Computed values

compound & symmetry & functional & result \\
\hline
CrPd5Au2 & I4/mmm & DFT (r2SCAN) & plasma frequency 5.31 eV; root-mean-square Fermi velocity 4.43 ×10⁵ m/s; product of electrical resistivity ρ and carrier mean free path λ 9.54 ×10⁻¹⁶ Ω m²; lowest free-carrier plasma energy 5.11 eV; plasma frequency along the direction where it is highest 5.40 eV; product of bulk resistivity and mean free path (ρ$_{0λ}$) along the optimal axis 9.05 ×10⁻¹⁶ Ω m² \\
L12 FePt3 & Pm-3m & DFT (r2SCAN) & plasma frequency 4.21 eV; root-mean-square Fermi velocity 3.70 ×10⁵ m/s; product of electrical resistivity ρ and carrier mean free path λ 11.0 ×10⁻¹⁶ Ω m² \\
ZrSi2 & P6222 & DFT (r2SCAN) & plasma frequency 4.78 eV; root-mean-square Fermi velocity 6.10 ×10⁵ m/s; product of electrical resistivity ρ and carrier mean free path λ 13.6 ×10⁻¹⁶ Ω m²; lowest free-carrier plasma energy 4.16 eV; plasma frequency along the direction where it is highest 5.06 eV; product of bulk resistivity and mean free path (ρ$_{0λ}$) along the optimal axis 12.1 ×10⁻¹⁶ Ω m² \\
LaRu$_{2}$Ge$_{2}$B & P4/mmm, no. 123 & DFT (r2SCAN) & plasma frequency 3.96 eV; root-mean-square Fermi velocity 4.90 ×10⁵ m/s; product of electrical resistivity ρ and carrier mean free path λ 16.6 ×10⁻¹⁶ Ω m²; lowest free-carrier plasma energy 3.50 eV; plasma frequency along the direction where it is highest 4.74 eV; product of bulk resistivity and mean free path (ρ$_{0λ}$) along the optimal axis 12.4 ×10⁻¹⁶ Ω m² \\
Ca$_{2}$Pd$_{4}$CuAs$_{3}$ & P$\bar{4}$m2, no. 115 & DFT (r2SCAN) & plasma frequency 4.00 eV; root-mean-square Fermi velocity 4.92 ×10⁵ m/s; product of electrical resistivity ρ and carrier mean free path λ 15.7 ×10⁻¹⁶ Ω m²; lowest free-carrier plasma energy 3.16 eV; plasma frequency along the direction where it is highest 4.36 eV; product of bulk resistivity and mean free path (ρ$_{0λ}$) along the optimal axis 13.4 ×10⁻¹⁶ Ω m² \\
Ni$_{2}$PtSn$_{6}$ & P$\bar{3}$1m, no. 162 & DFT (r2SCAN) & plasma frequency 5.13 eV; root-mean-square Fermi velocity 6.73 ×10⁵ m/s; product of electrical resistivity ρ and carrier mean free path λ 13.3 ×10⁻¹⁶ Ω m²; lowest free-carrier plasma energy 4.36 eV; plasma frequency along the direction where it is highest 5.48 eV; product of bulk resistivity and mean free path (ρ$_{0λ}$) along the optimal axis 12.2 ×10⁻¹⁶ Ω m² \\
ordered PdIn$_{0.25}$Ga$_{0.75}$ & R3, no. 146 & DFT (r2SCAN) & plasma frequency 4.68 eV; root-mean-square Fermi velocity 6.89 ×10⁵ m/s; product of electrical resistivity ρ and carrier mean free path λ 16.1 ×10⁻¹⁶ Ω m²; lowest free-carrier plasma energy 4.57 eV; plasma frequency along the direction where it is highest 4.73 eV; product of bulk resistivity and mean free path (ρ$_{0λ}$) along the optimal axis 15.6 ×10⁻¹⁶ Ω m² \\
Sc$_{3}$TiAl$_{4}$ & P4/mmm, no. 123 & DFT (r2SCAN) & plasma frequency 2.89 eV; root-mean-square Fermi velocity 4.19 ×10⁵ m/s; product of electrical resistivity ρ and carrier mean free path λ 25.8 ×10⁻¹⁶ Ω m²; lowest free-carrier plasma energy 2.73 eV; plasma frequency along the direction where it is highest 2.96 eV; product of bulk resistivity and mean free path (ρ$_{0λ}$) along the optimal axis 24.5 ×10⁻¹⁶ Ω m² \\
SrPd$_{2}$Zn$_{4}$ & P4$_{2}$/mnm, no. 136 & DFT (r2SCAN) & plasma frequency 5.76 eV; root-mean-square Fermi velocity 8.63 ×10⁵ m/s; product of electrical resistivity ρ and carrier mean free path λ 13.4 ×10⁻¹⁶ Ω m²; lowest free-carrier plasma energy 5.08 eV; plasma frequency along the direction where it is highest 6.92 eV; product of bulk resistivity and mean free path (ρ$_{0λ}$) along the optimal axis 9.36 ×10⁻¹⁶ Ω m² \\
BaRhSn & C2/m, no. 12 & DFT (r2SCAN) & plasma frequency 2.31 eV; root-mean-square Fermi velocity 3.76 ×10⁵ m/s; product of electrical resistivity ρ and carrier mean free path λ 38.5 ×10⁻¹⁶ Ω m²; lowest free-carrier plasma energy 1.37 eV; plasma frequency along the direction where it is highest 3.36 eV; product of bulk resistivity and mean free path (ρ$_{0λ}$) along the optimal axis 20.4 ×10⁻¹⁶ Ω m² \\
U$_{2}$PtSi$_{2}$ & C2/m, no. 12 & DFT (r2SCAN) & plasma frequency 1.38 eV; root-mean-square Fermi velocity 1.29 ×10⁵ m/s; product of electrical resistivity ρ and carrier mean free path λ 36.4 ×10⁻¹⁶ Ω m²; lowest free-carrier plasma energy 1.28 eV; plasma frequency along the direction where it is highest 1.50 eV; product of bulk resistivity and mean free path (ρ$_{0λ}$) along the optimal axis 31.7 ×10⁻¹⁶ Ω m² \\
La$_{4}$Zn$_{3}$In & R$\bar{3}$m, no. 166 & DFT (r2SCAN) & plasma frequency 3.23 eV; root-mean-square Fermi velocity 3.02 ×10⁵ m/s; product of electrical resistivity ρ and carrier mean free path λ 16.3 ×10⁻¹⁶ Ω m²; lowest free-carrier plasma energy 2.90 eV; plasma frequency along the direction where it is highest 3.38 eV; product of bulk resistivity and mean free path (ρ$_{0λ}$) along the optimal axis 15.1 ×10⁻¹⁶ Ω m² \\
Ta$_{3}$ZnC$_{2}$ & P6$_{3}$/mmc, no. 194 & DFT (r2SCAN) & plasma frequency 3.18 eV; root-mean-square Fermi velocity 3.62 ×10⁵ m/s; product of electrical resistivity ρ and carrier mean free path λ 19.0 ×10⁻¹⁶ Ω m²; lowest free-carrier plasma energy 2.74 eV; plasma frequency along the direction where it is highest 3.38 eV; product of bulk resistivity and mean free path (ρ$_{0λ}$) along the optimal axis 16.7 ×10⁻¹⁶ Ω m² \\
NiPt$_{8}$Au$_{2}$ & C2/m, no. 12 & DFT (r2SCAN) & plasma frequency 3.58 eV; root-mean-square Fermi velocity 2.82 ×10⁵ m/s; product of electrical resistivity ρ and carrier mean free path λ 13.0 ×10⁻¹⁶ Ω m²; lowest free-carrier plasma energy 3.11 eV; plasma frequency along the direction where it is highest 3.89 eV; product of bulk resistivity and mean free path (ρ$_{0λ}$) along the optimal axis 10.9 ×10⁻¹⁶ Ω m² \\
ScZr$_{5}$In$_{2}$ & Pbam, no. 55 & DFT (r2SCAN) & plasma frequency 2.70 eV; root-mean-square Fermi velocity 2.58 ×10⁵ m/s; product of electrical resistivity ρ and carrier mean free path λ 18.5 ×10⁻¹⁶ Ω m²; lowest free-carrier plasma energy 2.47 eV; plasma frequency along the direction where it is highest 2.97 eV; product of bulk resistivity and mean free path (ρ$_{0λ}$) along the optimal axis 16.2 ×10⁻¹⁶ Ω m² \\
YAlSi & Cmcm, no. 63 & DFT (r2SCAN) & plasma frequency 4.30 eV; root-mean-square Fermi velocity 7.04 ×10⁵ m/s; product of electrical resistivity ρ and carrier mean free path λ 19.6 ×10⁻¹⁶ Ω m²; lowest free-carrier plasma energy 3.15 eV; plasma frequency along the direction where it is highest 5.06 eV; product of bulk resistivity and mean free path (ρ$_{0λ}$) along the optimal axis 13.4 ×10⁻¹⁶ Ω m² \\
BaZn$_{3}$ & Pmmn, no. 59 & DFT (r2SCAN) & plasma frequency 4.24 eV; root-mean-square Fermi velocity 5.44 ×10⁵ m/s; product of electrical resistivity ρ and carrier mean free path λ 16.5 ×10⁻¹⁶ Ω m²; lowest free-carrier plasma energy 1.97 eV; plasma frequency along the direction where it is highest 5.35 eV; product of bulk resistivity and mean free path (ρ$_{0λ}$) along the optimal axis 11.3 ×10⁻¹⁶ Ω m² \\
Mg$_{4}$IrPdIn$_{2}$ & P$\bar{6}$m2, no. 187 & DFT (r2SCAN) & plasma frequency 5.61 eV; root-mean-square Fermi velocity 7.00 ×10⁵ m/s; product of electrical resistivity ρ and carrier mean free path λ 11.8 ×10⁻¹⁶ Ω m²; lowest free-carrier plasma energy 4.28 eV; plasma frequency along the direction where it is highest 6.17 eV; product of bulk resistivity and mean free path (ρ$_{0λ}$) along the optimal axis 10.1 ×10⁻¹⁶ Ω m² \\
YbAuGaAl2 & I4mm & DFT (r2SCAN) & plasma frequency 4.63 eV; root-mean-square Fermi velocity 5.84 ×10⁵ m/s; product of electrical resistivity ρ and carrier mean free path λ 13.9 ×10⁻¹⁶ Ω m² \\
Zr$_{6}$AuC$_{4}$ & Cmcm, no. 63 & DFT (r2SCAN) & plasma frequency 2.64 eV; root-mean-square Fermi velocity 3.30 ×10⁵ m/s; product of electrical resistivity ρ and carrier mean free path λ 25.3 ×10⁻¹⁶ Ω m²; lowest free-carrier plasma energy 1.59 eV; plasma frequency along the direction where it is highest 3.31 eV; product of bulk resistivity and mean free path (ρ$_{0λ}$) along the optimal axis 16.7 ×10⁻¹⁶ Ω m² \\
Ta$_{2}$MoCo & P4/mmm, no. 123 & DFT (r2SCAN) & plasma frequency 4.46 eV; root-mean-square Fermi velocity 4.65 ×10⁵ m/s; product of electrical resistivity ρ and carrier mean free path λ 12.9 ×10⁻¹⁶ Ω m²; lowest free-carrier plasma energy 4.45 eV; plasma frequency along the direction where it is highest 4.48 eV; product of bulk resistivity and mean free path (ρ$_{0λ}$) along the optimal axis 12.8 ×10⁻¹⁶ Ω m² \\
La$_{3}$Pd$_{2}$Ag$_{4}$ & C2/m, no. 12 & DFT (r2SCAN) & plasma frequency 3.34 eV; root-mean-square Fermi velocity 4.09 ×10⁵ m/s; product of electrical resistivity ρ and carrier mean free path λ 19.3 ×10⁻¹⁶ Ω m²; lowest free-carrier plasma energy 3.03 eV; plasma frequency along the direction where it is highest 3.71 eV; product of bulk resistivity and mean free path (ρ$_{0λ}$) along the optimal axis 16.0 ×10⁻¹⁶ Ω m² \\
Hf$_{2}$Pt$_{9}$Ge & P4/mmm, no. 123 & DFT (r2SCAN) & plasma frequency 1.80 eV; root-mean-square Fermi velocity 2.83 ×10⁵ m/s; product of electrical resistivity ρ and carrier mean free path λ 46.1 ×10⁻¹⁶ Ω m²; lowest free-carrier plasma energy 1.45 eV; plasma frequency along the direction where it is highest 1.95 eV; product of bulk resistivity and mean free path (ρ$_{0λ}$) along the optimal axis 40.6 ×10⁻¹⁶ Ω m² \\
Ca2Ni6P3 & P-62m & DFT (r2SCAN) & plasma frequency 2.82 eV; root-mean-square Fermi velocity 3.29 ×10⁵ m/s; product of electrical resistivity ρ and carrier mean free path λ 21.4 ×10⁻¹⁶ Ω m²; lowest free-carrier plasma energy 2.75 eV; plasma frequency along the direction where it is highest 2.95 eV; product of bulk resistivity and mean free path (ρ$_{0λ}$) along the optimal axis 17.4 ×10⁻¹⁶ Ω m² \\
VNiRhIr & Pmmm & DFT (r2SCAN) & plasma frequency 4.40 eV; root-mean-square Fermi velocity 4.00 ×10⁵ m/s; product of electrical resistivity ρ and carrier mean free path λ 11.4 ×10⁻¹⁶ Ω m²; lowest free-carrier plasma energy 4.08 eV; plasma frequency along the direction where it is highest 4.73 eV; product of bulk resistivity and mean free path (ρ$_{0λ}$) along the optimal axis 10.3 ×10⁻¹⁶ Ω m² \\
Y$_{4}$Ni$_{3}$Pt & Pmm2, no. 25 & DFT (r2SCAN) & plasma frequency 4.03 eV; root-mean-square Fermi velocity 4.18 ×10⁵ m/s; product of electrical resistivity ρ and carrier mean free path λ 13.6 ×10⁻¹⁶ Ω m²; lowest free-carrier plasma energy 2.63 eV; plasma frequency along the direction where it is highest 4.83 eV; product of bulk resistivity and mean free path (ρ$_{0λ}$) along the optimal axis 9.68 ×10⁻¹⁶ Ω m² \\
Sc$_{3}$FeAg & P2$_{1}$/m, no. 11 & DFT (r2SCAN) & plasma frequency 1.92 eV; root-mean-square Fermi velocity 2.12 ×10⁵ m/s; product of electrical resistivity ρ and carrier mean free path λ 33.6 ×10⁻¹⁶ Ω m²; lowest free-carrier plasma energy 1.49 eV; plasma frequency along the direction where it is highest 2.51 eV; product of bulk resistivity and mean free path (ρ$_{0λ}$) along the optimal axis 24.7 ×10⁻¹⁶ Ω m² \\
CaScAu2 & P4/mmm & DFT (r2SCAN) & plasma frequency 5.45 eV; root-mean-square Fermi velocity 5.98 ×10⁵ m/s; product of electrical resistivity ρ and carrier mean free path λ 10.6 ×10⁻¹⁶ Ω m²; lowest free-carrier plasma energy 4.88 eV; plasma frequency along the direction where it is highest 5.72 eV; product of bulk resistivity and mean free path (ρ$_{0λ}$) along the optimal axis 10.3 ×10⁻¹⁶ Ω m² \\
Mg2Pd5ZnSi2 & P4/mbm & DFT (r2SCAN) & plasma frequency 4.32 eV; root-mean-square Fermi velocity 5.24 ×10⁵ m/s; product of electrical resistivity ρ and carrier mean free path λ 15.0 ×10⁻¹⁶ Ω m²; lowest free-carrier plasma energy 3.68 eV; plasma frequency along the direction where it is highest 5.37 eV; product of bulk resistivity and mean free path (ρ$_{0λ}$) along the optimal axis 10.9 ×10⁻¹⁶ Ω m² \\
tetragonal Mn$_{2}$Sb & - & DFT (r2SCAN) & plasma frequency 2.88 eV; root-mean-square Fermi velocity 3.32 ×10⁵ m/s; product of electrical resistivity ρ and carrier mean free path λ 21.6 ×10⁻¹⁶ Ω m²; lowest free-carrier plasma energy 2.59 eV; plasma frequency along the direction where it is highest 3.02 eV; product of bulk resistivity and mean free path (ρ$_{0λ}$) along the optimal axis 20.4 ×10⁻¹⁶ Ω m² \\
MgZr$_{3}$Al & Cmcm, no. 63 & DFT (r2SCAN) & plasma frequency 2.20 eV; root-mean-square Fermi velocity 2.38 ×10⁵ m/s; product of electrical resistivity ρ and carrier mean free path λ 26.4 ×10⁻¹⁶ Ω m²; lowest free-carrier plasma energy 1.54 eV; plasma frequency along the direction where it is highest 2.70 eV; product of bulk resistivity and mean free path (ρ$_{0λ}$) along the optimal axis 17.3 ×10⁻¹⁶ Ω m² \\
V4Mn5Si & P4/mmm & DFT (r2SCAN) & plasma frequency 3.87 eV; root-mean-square Fermi velocity 4.53 ×10⁵ m/s; product of electrical resistivity ρ and carrier mean free path λ 16.0 ×10⁻¹⁶ Ω m²; lowest free-carrier plasma energy 2.21 eV; plasma frequency along the direction where it is highest 4.47 eV; product of bulk resistivity and mean free path (ρ$_{0λ}$) along the optimal axis 12.5 ×10⁻¹⁶ Ω m² \\